In2SSeTe (#11); rVV10; computed band gap: 0.00 eV
BaScAgTeSe2 (Cmc21); DFT (PBEsol); volume: 26.0 Å³/atom